Compound	Space group	Case	Functional	Remark	Result
hydroxylated α-cristobalite SiO₂(101) (single silanols, 4.9 OH/nm²)	-	N atom (in C8H21HfN2O2; bonded to 2 C and Hf; one of 2 alike) of the adsorbed product of the step O-Hf(NEtMe)3* + glycol → O-Hf(NEtMe)2(OCH2CH2OH)* + HNEtMe (earlier: Hf(NEtMe)4 binds at O-H and loses NEtMe as HNEtMe), coverage 0.61 per nm²	r2SCAN on r2SCAN+rVV10 geometries	the product may have lower forms	Q_Bader of N (ground state) -1.29 e; Bader charge on N in the core-hole state, including the charge of the hole -1.19 e; number of electrons gained by the adsorbate on core-hole formation from Bader analysis, which overestimates the charge transfer 0.12; peak-to-peak variation of the initial-state nitrogen 1s shift among like atoms 0.31 eV
wurtzite GaN	P63mc	interstitial W, charge +4	r²SCAN	-	Bader effective charge of an individual N atom at a distance of 1.8 Å from the defect center -1.36 e; mean Bader charge per atom for 4 N atoms lying 2.2 Å from the defect center -1.59 e; Bader effective charge of an individual Ga atom at a distance of 2.4 Å from the defect center 1.47 e; mean Bader charge per atom for 3 Ga atoms lying 2.6 Å from the defect center 1.57 e; Bader effective charge of an individual Ga atom at a distance of 2.7 Å from the defect center 1.56 e; Bader effective charge of an individual N atom at a distance of 2.8 Å from the defect center -1.61 e
clean (0001) surface of β-Si₃N₄	-	surface N atom (bonded to 2 Si, and to Hf of the adsorbate; 0.4 Å below the adsorbate-free surface's top heavy atom; one of 3 alike) beside the adsorbed product of the step HfCl4 → HfCl3* + Cl*, coverage 0.67 per nm²	r2SCAN on r2SCAN+rVV10 geometries	the surface is metastable, as it has a lower form; the product may have lower forms	Q_Bader of N (ground state) -2.09 e; Bader charge on N in the core-hole state, including the charge of the hole -1.62 e; peak-to-peak variation of the initial-state nitrogen 1s shift among like atoms 0.06 eV
wurtzite AlN	P63mc	Mg on Al's site next to O on N's site, charge 0, atom: N with 3 Al at 1.84 to 1.85 Å and 1 Mg at 2.00 Å, 2.0 Å from the defect	r²SCAN	-	QTAIM atomic charge of N in the ground state -2.37 e; Δq_Bader(N) relative to the pristine bulk 0.03 e
monoclinic hafnium dioxide	P2₁/c	complex of a nitrogen-for-oxygen substitution and a sulfur-for-oxygen substitution, charge -1, on the O site with 3 Hf at 2.04 to 2.14 Å and the O site with 4 Hf at 2.14 to 2.25 Å, atom: N with 4 Hf at 2.11 to 2.19 Å and 4 O at 2.55 to 2.71 Å, part of the defect	r²SCAN	-	QTAIM atomic charge of N in the ground state -1.69 e
adsorbate-free Ru (0001) facet	-	N atom (in C6H6N; bonded to H and C, and to Ru of the surface) of the adsorbed product of the step aniline → NHPh* + H* (aniline dissociates at a bond to H), coverage 0.99 per nm²	r2SCAN on r2SCAN+rVV10 geometries	the product may have lower forms	Q_Bader of N (ground state) -1.20 e; Bader charge on N in the core-hole state, including the charge of the hole -1.20 e; number of electrons gained by the adsorbate on core-hole formation from Bader analysis, which overestimates the charge transfer 0.74
clean TiN(100) surface	-	N atom (bonded to 2 C and Si, and to Ti of the surface) of intact adsorbed trimethyl(pyrrolidino)silane, coverage 0.86 per nm²	r2SCAN on r2SCAN+rVV10 geometries	-	Q_Bader of N (ground state) -1.44 e
sinoite (disilicon dinitride oxide)	-	complex of a carbon-for-nitrogen substitution and an oxygen vacancy, charge +1, atom: N with 3 Si at 1.65 to 1.77 Å, 2.7 Å from the defect	r²SCAN	-	QTAIM atomic charge of N in the ground state -2.28 e; Δq_Bader(N) relative to the pristine bulk 0.03 e